[HSEsol] B2 YIn in Pm-3m, Zr substituting for Y, 1 in 16: N(E) within ~0.4 eV of EF = 0.484 states/eV per atom
[PBEsol] tetragonal ScZr₅Zn₄ in P4/mmm: E_f = -0.2 eV atom⁻¹
[r2SCAN] GeSi4C4Sn in Cm, neutral C vacancy (4-fold site), 30-atom cell, from the pure elements: energy of formation = 3.8 eV
[PBEsol] Ag2MnGeTe4 in I-42m, neutral Mn interstitial, 32-atom cell: largest host-atom relaxation distance = 2.224 Å
[HSE06] weberite-type Gd₃TaO₇ in C222₁, Se at the O position (Se_O) (site 3 of 5), 1-in-28 replacement: ΔE_sub = 5.1 eV
[r2SCAN] tetragonal MgYSc₂O in P4/mmm, neutral Sc self-interstitial (Scᵢ), calculated in a cell of 30 atoms: N(E) within ~0.4 eV of EF = 0.757 states/eV per atom
[HSE06] monoclinic ScAg₃P₂O₈ in C2/m: E_f = -2.0 eV atom⁻¹
[r2SCAN] monoclinic CdZn₂P₂ in C2/m: atomic volume = 18 Å³/atom
[SevenNet-l3i5 (machine-learned potential)] cubic VWMoRu in F4̄3m: atomic volume = 15 Å³/atom
[HSE06] TaW₂Mo, (010)-cut slab, ~11 Å thick, indexed on the ordered crystal's axes, outermost Mo replaced by Ru: work function φ = 4.6 eV
[r2SCAN] monoclinic La₃Ru₂Zn₉ in C2/m, Sr at the La position (Sr_La) (17-fold site), 1-in-6 replacement: N(E) within ~0.4 eV of EF = 0.604 states/eV per atom
[MACE-MPA-0 (machine-learned potential)] cubic WFe₄Al in F4̄3m, neutral Al antisite on the W site (Al_W), 24-atom cell, chemical potentials of the pure elements: energy of formation = -0.2 eV